Simulation summary

compound; symmetry; case; theory; remark; result
orthorhombic GaInPAs; Pmm2; (001) in-plane biaxial strain of -1.5%; DFT (PBE); -; "lattice parameter along the a axis 4.050 Å; lattice parameter b 4.076 Å; cell length c 5.962 Å; density 4.901 g cm⁻³; mean NN distance 2.471 Å; shortest In–neighbor distance in the first coordination shell 2.561 Å"
8H-ZnS; -; +4.5% [0001] uniaxial strain; PET-OMAD-S (machine-learned potential); -; "E_strained − E_unstrained 14.28 meV atom⁻¹; tension-positive uniaxial stress 5.321 GPa"
hexagonal Cd2Ca; P6/mmm; -; DFT-LDA; -; volume 24 Å^3/atom
rutile VO2; -; (001) in-plane biaxial strain of +1%; DFT (PBEsol); doubtful; "near-Fermi-level density of states (DOS, window half-width ≈ 0.2 eV) 0.762 states/eV per atom; E_strained − E_unstrained 2.227 meV atom⁻¹; mean in-plane stress (negative in compression) 4.286 GPa"
cubic Zn2PdAu; Fm-3m; -; PET-MAD-S 1.6 (machine-learned potential); -; volume 15 Å^3/atom
monoclinic TiGeSi; C2/c; -; BLYP; -; near-Fermi-level density of states (DOS, window half-width ≈ 0.2 eV) 0.379 states/eV per atom
trigonal AlBP2; P-3m1; under 6 GPa; r2SCAN meta-GGA; -; near-Fermi-level density of states (DOS, window half-width ≈ 0.2 eV) 0.268 states/eV per atom
MnWO4; Cmmm; spins ferromagnetic; DFT (PBE); -; calculated bandgap 0.0 eV